{"compound": "Li1 Na1 O2", "space_group": "P-6m2", "method": "r²SCAN", "energy of mixing ΔE_mix (reference states: LiO and NaO, both in space group P-6m2) [meV per atom]": 182.2}